Simulation summary

[r2SCAN shifted to the HSE06 gap with spin–orbit coupling] silver bismuth cadmium fluoride (AgBiCdF6) (P-6, No. 174): n_⊥c (λ = 589 nm) = 1.82, RI at 589 nm (along c) = 1.84
[r2SCAN] Sc6MgBi2 (P-62m): average interband dielectric loss factor ε″ over the 800–2500 nm band = 25
[r2SCAN+rVV10] C18H10FeN4 (P-1): energy above hull (E_hull) = 375 meV per atom, cohesive energy = 5.42 eV/atom, ρ = 1.59 g cm⁻³
[r2SCAN] Li3Ca2RuO6 (C2/m): electron DOS mass m_de = 15 m₀, N_c at 300 K = 1.5e+21 per cm³, energy separation to the next conduction band of the same spin = 0.00 eV, hole effective mass = 6.9 m₀, hole DOS mass m_dh = 8.3 m₀, N_V (300 K) = 6e+20 per cm³
[r2SCAN+rVV10] Ag3Sn4Se8 (C2/m): computed energy band gap = 0.0 eV
[r2SCAN] EuHg (Pm-3m): largest on-site spin moment (sphere-integrated) = 6.94 Bohr magnetons
[r2SCAN+rVV10] lanthanum silver scandium selenide (La2AgScSe5) (Cmc21, No. 36): a-axis hole effective mass = 0.25 m₀, c-axis hole effective mass = 0.70 m₀, m_h* (∥ b) = 1.9 m₀
[r2SCAN+rVV10 shifted to the HSE06 gap] C10H8N2S2 (P21/c, No. 14): threshold energy for direct absorption of 1 per micrometer = 3.84 eV, computed absorption onset energy minus bandgap = 0.24 eV, threshold energy for direct absorption of 10 per micrometer = 3.86 eV, α at 589 nm (direct transitions only) = 0.00 per μm, maximum theoretical PV efficiency for a 0.5-micrometer-thick absorber (direct absorption only) = 0.2 %
[r2SCAN+rVV10 shifted to the HSE06 gap] francium thallium bromide (FrTlBr2) (R-3m, No. 166): threshold energy for direct absorption of 1 per micrometer = 4.29 eV, computed absorption onset energy minus bandgap = 0.44 eV, threshold energy for direct absorption of 10 per micrometer = 4.80 eV, α at 589 nm (direct transitions only) = 0.00 per μm, maximum theoretical PV efficiency for a 0.5-micrometer-thick absorber (direct absorption only) = 0.0 %
[r2SCAN+rVV10] francium gold sulfide (FrAu3S2) (P-3m1, No. 164): VB1–VB2 splitting = 0.00 eV
[r2SCAN+rVV10 shifted to the HSE06 gap] C6H4BrNO3 (P21/c, No. 14): refractive index extrapolated to infinite wavelength = 2.07, high-frequency dielectric constant = 4.29, optical constant n at 589 nm = 2.60, double refraction at long wavelengths = 0.884, birefringence at 589 nm = 1.763, threshold energy for direct absorption of 1 per micrometer = 2.31 eV
[r2SCAN+rVV10] copper iron indium telluride (Cu2FeInTe4) (I-4, No. 82): elastic modulus c16 = 0.0 GPa
[r2SCAN] intermetallic Hf2Ni3Au (P4mm, No. 99): per-atom electron population of the occupied Hf(5d) states = 3.2, DOS-weighted average of E − E_F over occupied Hf 5d states = -2.57 eV, per-atom electron population of the occupied Ni(3d) states = 8.9, DOS-weighted average of E − E_F over occupied Ni 3d states = -1.65 eV, per-atom electron population of the occupied Au(5d) states = 9.5, DOS-weighted average of E − E_F over occupied Au 5d states = -5.31 eV
[r2SCAN+rVV10] CoPtTe4 (P2/m): imaginary part of the dielectric constant due to interband transitions at 0.5 eV = 20, imaginary part of the dielectric constant due to interband transitions at 0.75 eV = 23, imaginary part of the dielectric constant due to interband transitions at 1 eV = 25, imaginary part of the dielectric constant due to interband transitions at 1.25 eV = 26, imaginary part of the dielectric constant due to interband transitions at 1.5 eV = 29, imaginary part of the dielectric constant due to interband transitions at 2 eV = 23
[r2SCAN] intermetallic Fe6CoPd (R-3m, No. 166): imaginary part of the dielectric constant due to interband transitions at 3 eV = 15, imaginary part of the dielectric constant due to interband transitions at 5 eV = 5.6
[r2SCAN] intermetallic YTi2Ga4 (I4/mmm, No. 139): electric field gradient V_zz at Ga = -6.46 ×10²¹ V/m², EFG asymmetry (Ga) = 0.39, Ga quadrupolar coupling constant C_Q (absolute value) = 26.7 MHz, highest zero-field quadrupole resonance frequency of the Ga nuclei = 13.7 MHz